Computed values

Experiment gives P (red) a formation enthalpy of -18.4 kJ/mol (298 K, relative to white phosphorus). A7 P (R-3m, No. 166) was studied in r²SCAN+D4, where its formation energy from the elements equals 0.05 eV per atom. Na6BaCa3Nb2P8 (P-3m1, No. 164) was studied in HSE06 hybrid DFT, where its formation energy from the elements equals -0.81 eV per atom. Within r²SCANh, CdZnSiTe4 (I-4, No. 82) is found to have a formation energy from the elements of -0.37 eV per atom. Zr4CN3 (P6_3/mmc, No. 194) was studied in r2SCAN meta-GGA, where its formation energy from the elements equals -1.63 eV per atom. Within r2SCAN meta-GGA, ZrSn2O6 (P-31m, No. 162) is found to have a formation energy from the elements of -2.39 eV per atom. Within SCAN, KNbN2 (I-42d) is found to have a formation energy from the elements of -1.01 eV per atom. Y2InGa3O9 (P6_3cm, No. 185) was studied in r2SCAN meta-GGA, where its formation energy from the elements equals -2.63 eV per atom. Ni4Nb2O9 (P3c1) was studied in r²SCAN+U, where its formation energy from the elements equals -2.04 eV per atom. Within r²SCAN+rVV10, SrMgH4 (Cmc2_1, No. 36) is found to have a formation energy from the elements of -0.51 eV per atom. Experiment gives BeS (F-43m) a formation enthalpy of -56.1 kcal/mol (298 K). Within r2SCAN meta-GGA, wurtzite BeS (P6_3mc, No. 186) is found to have a formation energy from the elements of -1.22 eV per atom. As measured, BeBr2 (Ibam) has a formation enthalpy of -353.5 kJ/mol (298.15 K). BeBr2 (P42/nmc) was studied in r²SCAN+rVV10, where its formation energy from the elements equals -1.12 eV per atom. Within r2SCAN meta-GGA, AgInP4S6 (P3, No. 143) is found to have a formation energy from the elements of -0.33 eV per atom.